Calculated properties

[a calculation of effective masses (r2SCAN on HSE06's structure, without spin-orbit coupling)] RbTlO2 (R-3m): hole effective mass in the lightest direction = 1.54 mₑ, effective hole mass m_h* along the direction of largest mass = 4.53 mₑ, VB1–VB2 splitting at the VBM = 0.15 eV, minimum CB to CB+1 separation ΔE_min around the CBM = 4.08 eV, minimum energy spacing between the highest and second-highest valence bands near the band edge = 0.00 eV
[r2SCAN+D4] TiNBr (R-3m): hole effective mass in the lightest direction = 0.70 mₑ, effective hole mass m_h* along the direction of largest mass = 1.76 mₑ, VB1–VB2 splitting at the VBM = 0.45 eV, mean valence-band hole mass parallel to the layers = 1.76 mₑ